Simulation summary

When FeSi-type RuSi (space group P2_13) is calculated with PBEsol, on the structure from r²SCAN0, of the electrons alone, at long wavelengths, the PBEsol refractive index is 6.681 and the birefringence at the GGA-PBEsol level is 0.000.